Computed values

Task: estimate the r²SCAN+rVV10 result for triclinic C₁₁H₁₅N₃O₄S (space group P1̄).
Answer: ΔHf -0.20 eV atom⁻¹

Q: What does r²SCAN give for orthorhombic MgSrSi₂ (space group Pnma)?
A: The ΔHf is -0.41 eV atom⁻¹.

Q: What does r²SCAN give for monoclinic AgCaBaF₇ (space group P2₁/c)?
A: The ΔHf is -2.99 eV atom⁻¹.

Task: estimate the r²SCAN result for rhombohedral Zn₁₇HfMg (space group R3m).
Answer: ΔHf -0.08 eV atom⁻¹